Simulation summary

hybrid DFT (HSE06) gives P incorporated on the Si sublattice next to a Si-site vacancy in 4H-SiC (h and k Si sites, moment 2 μB for q = +1 and 3 μB for q = 0, metastable structure for q = +1) (remark: the same atoms are lower as another defect; may be a broken-symmetry spin state; the spin is unsure; such values missed their lab check) a relaxation energy (charge +1, from the geometry of charge 0) of 0.27 eV, a Huang Rhys factor (charge +1, from the geometry of charge 0) of 4.2, an effective phonon energy (charge +1, along the +1/0 configuration coordinate) of 54 meV, a relaxation energy (charge 0, from the geometry of charge +1) of 0.26 eV, a Huang Rhys factor (charge 0, from the geometry of charge +1) of 4.1 and an effective phonon energy (charge 0, along the +1/0 configuration coordinate) of 51 meV.